{"compound": "Ti(HF)(NH)F/TiN(100) with mixed N/Ti termination", "method": "RPBE//rev-vdW-DF2", "remark": "the same calculation in rev-vdW-DF2 missed its lab check; some starts fell apart, so it may be short-lived", "reaction energy to form it from solid titanium and gaseous HF, NH₃ and H₂ [eV]": -1.85}
{"compound": "clean Ge(001)-2×1, with its top layer of Si", "system": "reaction SiH4(g) → SiH3* + H* (dissociative adsorption) at the two atoms of one dimer (bare Si and bare Si), 2.56 nm² cell", "method": "r2SCAN+rVV10", "interatomic distance of the newly created Si-Si bond in the reaction product [angstrom]": 2.35, "d(H-Si) of the new bond, product [angstrom]": 1.49}
{"compound": "OH-terminated amorphous SiO₂ (4.1 OH/nm²)", "system": "reaction O-H* + (O)2SiHCl* → (O)3SiH* + HCl (later ligand exchange; following O-H* + SiHCl3 → O-SiHCl2* + HCl and then O-H* + O-SiHCl2* → (O)2SiHCl* + HCl; the grafted Si is bonded to two O of the surface), 1.45 nm² surface cell", "method": "RPBE//r2SCAN+rVV10", "remark": "r2SCAN+rVV10 missed its lab check on barriers; may be largely strain; one patch of a glass that a learned potential made", "E_act [eV]": 2.36, "activation energy of the reverse reaction starting from the adsorbed products [eV]": 0.51}
{"compound": "wet-etch reaction in which aqueous HF₂⁻ breaks the Ge-Ge bond of germanium modeled as a Ge(OH)₃-GeH₃ cluster", "system": "extra explicit waters: 3, etchant: 1 M, mechanism: associative", "method": "r2SCAN-D4/SMD//B3LYP-D4", "remark": "this method missed its lab check", "ΔG(separated reactants → reactant complex) at 25 °C [kJ/mol]": 10.0, "ΔG_TS1 relative to the sum of the isolated reactants (Ge–F bond making, T = 25 °C) [kJ/mol]": 40.0, "Gibbs free energy at 25 °C of adduct intermediate Int1 referenced to the infinitely separated reactants [kJ/mol]": 28.9, "ΔG(TS2, Ge–Ge cleavage) vs. separated reactants at 25 °C [kJ/mol]": 124.9, "Gibbs free energy of the second intermediate (bond cleaved, new group on the central atom) relative to the separated reactants at 25 °C [kJ/mol]": 114.4, "ΔG(separated reactants → H-transfer TS3) at 25 °C [kJ/mol]": 109.6}
{"compound": "bare Ru(0001)", "system": "reaction HfCp(NMe2)3 → Hf(C5H5)(NMe2)2* + NMe2* (HfCp(NMe2)3 = (cyclopentadienyl)tris(dimethylamido)hafnium) at a full inhibitor layer of (dimethylamino)trimethylsilane (bound by SiMe3(NMe2) → SiC5H14N* + ½ H2; 1.9 per nm²), 1.57 nm² cell", "method": "rev-vdW-DF2//r2SCAN+rVV10", "remark": "not checked against measurements; the inhibitors move aside, over an unknown barrier", "reaction energy from the separated reactants to the adsorbed products [eV]": 1.04}
{"compound": "Zn:ZrO₂ in the antipolar Pbca phase, 9.38 cation% Zn, with compensating V_O on 4.69% of O sites", "system": "σ = 0, single SQS configuration, Zr₂₉Zn₃O₆₁", "method": "DFT (PBEsol)", "remark": "not checked against measurements", "total energy relative to the ferroelectric orthorhombic phase (Pca21) [meV per formula unit]": -14.3}
{"compound": "SiCl3CH2CHCH2 adsorbed on Si-terminated CoSi2(111)", "method": "detailed balance with unit sticking on r2SCAN+rVV10//rev-vdW-DF2", "remark": "the same calculation in rev-vdW-DF2 missed its lab check on binding energies", "lg(k_des/s⁻¹) at T = 200 °C": 10.4, "lg(k_des/s⁻¹) at T = 300 °C": 11.9, "lg(k_des/s⁻¹) at T = 400 °C": 12.9}
{"compound": "ZrN(100)-supported Ru_5 cluster (bare support)", "system": "lowest-energy structure found, unreacted with the surface", "method": "DFT (PBEsol)", "remark": "the same calculation in r2SCAN+rVV10 missed its lab check", "average adatom–adatom binding energy per atom of the cluster, isolated-adatom reference (positive = attractive) [eV]": 0.81, "single-atom removal energy, referenced to an isolated adatom on the surface [eV]": 1.93, "energy per atom relative to the bulk metal [eV]": 1.59, "E_bind per atom, free-atom reference (positive = stable) [eV]": 6.18, "splitting energy into 3-atom + 2-atom adsorbed clusters [eV]": 1.73}